NaCuAl2O4 in No. 187 by SevenNet-l3i5 (machine-learned potential) → formation energy from the elements -2.17 eV per atom
HfWN2 in No. 187 by LDA (VWN) → average DOS within approximately ±0.2 eV of the Fermi level 0.179 states/eV per atom, average Fermi velocity 2.717 10⁵ m/s
NaScNb2O6 in No. 123 by PW91 → calculated bandgap 0.00 eV
KAu2Br3 in Cmcm by HSE06@PBE → calculated bandgap 3.49 eV
La2Pt2O7 in Fd-3m by PBEsol → cell volume per atom 13.1 Å³ per atom
CSiO4 in No. 216 by PBEsol → compression modulus 184 GPa
TaMoSe4, 2D sheet, -1.2% biaxial strain in its plane by PBE → work function 5.52 eV
Cu2CrO4 in No. 15 by MACE-MPA-0 (machine-learned potential) → compression modulus 148 GPa